- Y3NiAg2In3 in P-62m: r2SCAN width of hyperbolic range 0.00 eV, mean interband ε2 from 800 to 2500 nm 31
- S2Zr in R-3m: r2SCAN+rVV10 electron mass (in the ab plane) 0.51 m_e, electron mass (along c) 1.3 m_e
- Sr2InPuO6 in P21/c: r2SCAN+U site moments (Pu) 2.77 μB
- La2LiO6Sb in P2_1/c: r2SCAN elastic constant (C44) 79.6 GPa, elastic constant (C55) 68.8 GPa, elastic constant (C66) 50.6 GPa, elastic constant (C15) 2.6 GPa, elastic constant (C25) -5.8 GPa, elastic constant (C35) -0.2 GPa
- Na2Li2ZrO4 in C2/m: r2SCAN computed band gap 4.0 eV
- CaIn4La2Sr in R-3m: r2SCAN plasma frequency 4.19 eV, rms Fermi velocity 5.89 ×10⁵ m/s, resistivity times mean free path 17.4 ×10⁻¹⁶ Ω m², lowest plasma frequency 4.15 eV, highest plasma frequency 4.20 eV, resistivity times mean free path along best axis 17.4 ×10⁻¹⁶ Ω m²
- Sr2(C2HO4)2(C2O4)·2H2O in P21/c: r2SCAN+rVV10 mean Bader charge (Sr) 1.71 e, mean Bader charge (H) 0.65 e, mean Bader charge (C) 1.75 e, mean Bader charge (O) -1.27 e
- La2YIr in Pnma, 193Ir Mössbauer spectrum: r2SCAN isomer shift against Ir metal (Ir) 2.83 mm/s
- Ti5Bi2As2 in Cmce: r2SCAN magnetic moment 0.0 μB per atom
- Gd2N4U in Pbam: r2SCAN sizes of spin moments (with spin-orbit coupling, Gd) 6.85 μB
- C14H28N2O8 in P-1: r2SCAN+rVV10 shifted to the HSE06 gap refractive index at 589 nm (at 35° from b) 1.52, refractive index at 589 nm (at 37° from c) 1.59, refractive index at 589 nm (at 53° from a) 1.68
- In2MgSc2 in P4/mbm: r2SCAN width of hyperbolic range 0.00 eV, mean interband ε2 from 800 to 2500 nm 34
- Li3P2Ra in C2/m: r2SCAN volume 21 Å³ per atom
- Cs3GaLi2Mo4O16 in I-42d: r2SCAN shifted to the HSE06 gap refractive index at 589 nm (across c) 1.87, refractive index at 589 nm (along c) 1.81
- NaCl-type CsF: r2SCAN formation energy -2.9 eV per atom; vs expt.: formation enthalpy -554.7 kJ/mol (B1, 298.15 K)
- Al8Au4LaSi in I4/mmm: r2SCAN permittivity at 633 nm (ε1) 3.2, permittivity at 633 nm (ε2) 13
- OPdSc4Sn in Cmcm: r2SCAN plasma frequency 1.29 eV, rms Fermi velocity 1.73 ×10⁵ m/s, resistivity times mean free path 56.8 ×10⁻¹⁶ Ω m², lowest plasma frequency 0.91 eV, highest plasma frequency 1.50 eV, resistivity times mean free path along best axis 43.0 ×10⁻¹⁶ Ω m²
- Cr2MnSe4 in Fd-3m: r2SCAN nearest neighbours (Mn–Se) 2.51 Å, nearest neighbours (Cr–Se) 2.56 Å
- FeLaO6Po in P-31c: r2SCAN+U electrons per atom (filled shells, La 5d) 1.0, band centre from the valence band top (filled shells, La 5d) -2.83 eV, electrons per atom (filled shells, La 4f) 0.2, band centre from the valence band top (filled shells, La 4f) -1.82 eV, electrons per atom (filled shells, Fe 3d) 5.6, band centre from the valence band top (filled shells, Fe 3d) -5.52 eV
- SrAg2In6 in P4/mmm: r2SCAN field gradient Vzz (Sr) 3.36 ×10²¹ V/m², field gradient's asymmetry (Sr) 0.00, quadrupole coupling size (Sr) 24.8 MHz, highest NQR line (Sr) 4.13 MHz, field gradient Vzz (Ag) -7.86 ×10²¹ V/m², field gradient's asymmetry (Ag) 0.00
- AsBa4BiI2 in P2/m: r2SCAN+rVV10 formation energy -1.7 eV per atom
- 1T-CrTe2: r2SCAN+rVV10 colour CIELAB (L*) 67, colour CIELAB (a*) -6, colour CIELAB (b*) -6, colour CIELAB (C*) 9
- Ba2PdZn3 in Fmmm: r2SCAN field gradient Vzz (Pd) 6.90 ×10²¹ V/m², field gradient's asymmetry (Pd) 0.31, quadrupole coupling size (Pd) 110 MHz, highest NQR line (Pd) 32.4 MHz
- NiPdRuTa in Pmmm: r2SCAN permittivity at 633 nm (ε1) 7.1, permittivity at 633 nm (ε2) 45
- Ca3In2N6Np in C2/m: HSE06 computed least direct gap 2.80 eV
- CSn2Ti6 in P-3m1: r2SCAN permittivity at 633 nm (ε1) 2.9, permittivity at 633 nm (ε2) 14
- CaPt4Zn4 in P4_2/nmc: r2SCAN volume 17 Å³ per atom
- Zr3CoGa5 in P-62m: r2SCAN mean Bader basin volume (Zr) 15.1 Å³, mean Bader basin volume (Co) 15.1 Å³, mean Bader basin volume (Ga) 17.9 Å³
- Ga3YZn4 in P4/mmm: r2SCAN mean interband ε2 from 800 to 2500 nm 31
- BFe2O4 in Pmc2_1: r2SCAN+U hole mass (along a) 6.7 m_e
- AgIn5Ti4 in P4/mmm: r2SCAN mean Bader charge (Ti) 0.85 e, mean Bader charge (Ag) -0.25 e, mean Bader charge (In) -0.63 e
- Cu3Pd3Pt2 in Immm: r2SCAN mean Bader charge (Pd) -0.14 e, mean Bader charge (Pt) -0.25 e, mean Bader charge (Cu) 0.31 e